Calculated properties

With transition-state theory on rev-vdW-DF2//r2SCAN+rVV10, we obtain for the reaction Ru(tmm)(CO)3 → C7H5O3Ru* + H* (by C-H scission; Ru(tmm)(CO)3 = tricarbonyl(trimethylenemethane)ruthenium) at a full inhibitor layer of pivalic acid (bound by tBuCOOH → C5H9O2* + ½ H2; 3.8 per nm²) on clean Ru(0001) (1.57 nm² cell, gas at 10 Pa) (remark: not checked against measurements; assumes that the H is carried off; from a constrained structure, not a true saddle; the inhibitors move aside, over an unknown barrier; the top may be a constrained point on the way into the layer; with estimated vibrations) a lg(r_net / s⁻¹) per site, competing pathways excluded, T = 150 °C of -19.8, a lg(r_net / s⁻¹) per site, competing pathways excluded, T = 250 °C of -16.3 and a lg(r_net / s⁻¹) per site, competing pathways excluded, T = 350 °C of -13.9. Calculations on a 6-atom Au cluster on bare TiN(111), ending in Ti (lowest form found, unreacted with the surface) with r2SCAN+rVV10 (remark: this method missed its lab check; a larger cell may hold a lower, longer shape; the slab's magnetism may be an artefact) yield an average adatom–adatom binding energy per atom of the cluster, isolated-adatom reference (positive = attractive) of 0.12 eV, an E_detach (one atom to an isolated adatom) of 0.18 eV, an energy per atom relative to the bulk metal of -0.84 eV, a per-atom atomization energy of the supported cluster, to free atoms and the bare surface of 4.66 eV, an energy to split into supported clusters of 4 and 2 atoms of 0.17 eV and an energy to split into supported clusters of 3 and 3 atoms of 0.18 eV. With r²SCAN, we obtain for the recoil ejection of SiF from the surface of Si(111), with one F on each top Si atom (kick along the outward normal to the group SiF as a whole, which has 3 Si-Si bonds to the surface and whose Si lies 1.61 Å below the highest atom, 1.15 nm² cell at 0 K) (remark: this method missed its lab check on differences between elements' cohesive energies) a neutral SiF removal energy at frozen geometry of 6.08 eV. With ωB97M-V//ωB97X-D3(BJ), we obtain for the gas-phase dissociative electron attachment e⁻ + W(tBu)Cl5 → WCl5 + tBu⁻ (remark: not checked against measurements) a minimum energy thermochemically required for the reaction at 0 K of 0.60 eV. With scalar-relativistic ωB97M-V, we obtain for an isolated pair of neutral Sc and Mn atoms (lowest electronic state found, relative to the separate atoms) (remark: not checked against measurements) an interatomic potential energy U(r) at r = 1.1 Å of 34.41 eV, an interatomic potential energy U(r) at r = 1.2 Å of 20.51 eV, an interatomic potential energy U(r) at r = 1.3 Å of 12.18 eV, an interatomic potential energy U(r) at r = 1.4 Å of 7.082 eV, an interatomic potential energy U(r) at r = 1.5 Å of 4.346 eV and an interatomic potential energy U(r) at r = 1.6 Å of 2.893 eV. Calculations on O* on Ir(211) with 3.7 pre-adsorbed O* per nm² (1.09 nm² cell) with rev-vdW-DF2 yield a net QTAIM charge on the adsorbate of -0.75 e, a work function change upon adsorption, ΔΦ of 0.10 eV and a highest-frequency harmonic mode of the adsorbate of 505 cm-1. Calculations on an O atom (bonded to 3 In and 1 Zn; 3.03 Å from the defect) at interstitial H (charge -1; as a hydroxyl; nearest metals In at 2.3 Å, In at 2.7 Å, Zn at 2.8 Å, In at 2.8 Å and Zn at 3.0 Å) in amorphous In-Zn-O with In:Zn = 1:1 with LAK on r2SCAN geometries (remark: such values missed their lab check; a learned potential made the glass; it may ionize in a larger cell; metals trap two of the electrons, and in HSE06 such forms are almost never as stable as charge +1; includes a lasting rearrangement of the glass) yield a nuclear quadrupole coupling constant C_Q of ¹⁷O of -1.92 MHz. With LAK ΔSCF on r2SCAN geometries, we obtain for the nearest metal to an H on metal at an O vacancy holding one H (charge +1) in a-InGaZnO4 (cooling rate 270 K/ps) (remark: not checked against measurements; a learned potential made the glass; without the cell's charged background, about 0.2 eV higher per unit of positive charge; some sites include a lasting rearrangement of the glass) a Zn 2p binding energy minus its mean value in the defect-free film (minimum over 8 Zn sites) of -0.22 eV and a Zn 2p core-level shift (CLS) from the mean Zn 2p BE of the defect-free film, maximum across the 8 sites that are Zn of 0.88 eV. With r2SCAN+rVV10, we obtain for a shorted MIM capacitor with a wurtzite AlN(0001) dielectric and Mo(110) electrodes (12 cation planes thick, bcc Mo strained to fit the film, abrupt single-domain model) (remark: not checked against measurements) a P⊥(mid-film)/P⊥(bulk) of 101 %. Calculations on the reaction 2 RuH2(PF3)4(g) + 3/2 Si2H6(g) → Ru2Si3(s) + 8 PF3(g) + 13/2 H2(g) with rev-vdW-DF2 (remark: this method missed its lab check, putting depositions too far uphill) yield a reaction energy without zero-point or thermal corrections of 0.48 eV, a ΔG at 200 °C with each gas at 1 bar of -7.32 eV, a ΔG at 300 °C with each gas at 1 bar of -8.79 eV and a ΔG at 400 °C with each gas at 1 bar of -10.24 eV. With transition-state theory on optB88-vdW//r2SCAN+rVV10, we obtain for the reaction Mo(CO)6 → MoC6O6(NH2)* (in which the surface's Si-N bond parts, with what it took from the surface in brackets) on a-Si3N4 with an areal density of 4.3 per nm² for NH2 and 4.3 per nm² for NH (1.16 nm² cell, gas at 10 Pa) (remark: r2SCAN+rVV10 missed its lab check on sticking probabilities; its edge-sharing tetrahedra may be unusually reactive; one patch of a glass that a learned potential made; the slab has a lower form; with estimated vibrations) a log k (base 10, k in s⁻¹) for the surface reaction from the adsorbed state at 250 °C of -2.0. Calculations on the gas-phase dissociative electron attachment e⁻ + CF3C≡CH → CF2CCH + F⁻ (parent molecule: 3,3,3-trifluoropropyne) with CCSD(T)//ωB97X-D3(BJ) (remark: not checked against measurements) yield a minimum energy thermochemically required for the reaction at 0 K of 1.70 eV. With r2SCAN+rVV10//rev-vdW-DF2, we obtain for the decomposition of surface-bound CH3CO to surface-bound CH2CO and hydrogen adatom on Ni(111) (remark: the same calculation in rev-vdW-DF2 missed its lab check) an activation energy (Ea) relative to the adsorbed reactant state of 0.76 eV. Calculations on an isolated system of one neutral aluminum atom and one neutral lanthanum atom (lowest electronic state found, classical scattering by the repulsive part of the potential, by centre-of-mass energy) with scalar-relativistic ωB97M-V (remark: not checked against measurements) yield a σMT(E = 100 eV) of 4.51 Å², a σMT(E = 300 eV) of 2.50 Å², a σMT(E = 1000 eV) of 1.23 Å² and a σMT(E = 3000 eV) of 0.582 Å². With r2SCAN+rVV10+SOC, we obtain for a V atom substituting for W in a free-standing 2H-WSe2 monolayer at +4% biaxial strain (remark: such values missed their lab check) a (0/−1) level relative to the valence band maximum of 0.46 eV, a (0/−1) level's depth below the conduction band minimum of 0.50 eV and a Fermi-level position of the 0/-1 charge-state transition, with the vacuum level as zero of -4.80 eV. With GGA-PBEsol, we obtain for a rutile cell of 8 TiO2 formula units in which silicon replaces 1 of the titanium atoms ((110) film clamped to the lattice of SnO2, space group P1, the ideal rutile cell's axes a ≤ b, single domain at 0 K and fixed strain) (remark: the same calculation in r2SCAN+rVV10 missed its lab check; for one orientation of the dopants; the cell is polar, so this may be a frozen ferroelectric's response; undoped rutile TiO2 comes out much too soft) an effective dielectric constant perpendicular to the film plane over a ±1 MV/cm field range of 35.8, a through-thickness polarization induced by a 1 MV/cm field (polarity with the weaker response) of 3.08 μC/cm² and a volumetric energy storage density (ESD) at 1 MV/cm across the film thickness in the stiffer bias polarity of 1.54 J/cm³.